- HfTi3S4O4 (Cmmm): r²SCAN+rVV10 (remark: doubtful: it includes the strain energy of another functional's geometry) formation energy -2.4 eV/atom
- CuF$_{6}$Na$_{2}$V (P2$_{1}$/c): PBE+U volume 15 Å³/atom
- Li$_{2}$NbO$_{6}$Ta (C2/m), -2.4% axial strain in the [100] direction: PBEsol energy relative to the unstrained cell 4.093 meV/atom, uniaxial stress, positive in tension -4.226 GPa
- MgO$_{6}$WZn$_{2}$ (I4/m): r2SCAN formation energy -1.9 eV/atom
- AlGa$_{2}$O$_{6}$Sc (R3): GW (G0W0 from PBE) calculated band gap 5.9 eV
- TiV3O6 (R3), -0.5% biaxial strain in the (0001) plane: PBEsol strain normal to the (0001) plane 0.547 %
- Al$_{2}$AsSb (R3m): PET-OMat-S (machine-learned potential) volume 27 Å³/atom
- W4Se7S (Cm): PBE+D3(BJ) hole mass (harmonic mean over directions) 0.819 m_e
- tetragonal O$_{3}$PbTi (P4mm), -1.2% axial strain in the [100] direction: PBE calculated smallest direct gap 2.791 eV
- CuSbC2O6 (R-3): PET-MAD-S 1.6 (machine-learned potential) volume 11 Å³/atom
- InS (C2/m), +1% isotropic strain within the (001) plane: WC hole mass (harmonic mean over directions) 0.286 m_e
- C$_{2}$SnZr (P$\bar{4}$m2): MACE-MPA-0 (machine-learned potential) shear modulus (Hill average) 23.72 GPa, Young's modulus (Hill average) 65.99 GPa, elastic constant C11 175.1 GPa, elastic constant C12 53.72 GPa, elastic constant C13 92.23 GPa, elastic constant C33 101.3 GPa
- BrRb (Fm$\bar{3}$m), at the lattice parameters of RbCl: PBEsol mean distance to the nearest neighbour 3.272 Å, mean distance from the Br site to its 6 nearest neighbours 3.272 Å
- SnWSe4 (P2/m), at 4 GPa: vdW-DF-C09 volume 22 Å³/atom
- WMoCo6 (P-6m2), +2% uniaxial strain along [11-20], other dimensions held: PBE density of states within about 0.2 eV of the Fermi level 0.710 states/eV per atom, spin polarisation near the Fermi level -19.60 %, largest spin moment on one atom 0.403 μB, energy relative to the unstrained cell 6.053 meV/atom, uniaxial stress, positive in tension 8.569 GPa
- Ge$_{9}$Si (R3m), -1% isotropic strain within the (0001) plane: PBE volume 23 Å³/atom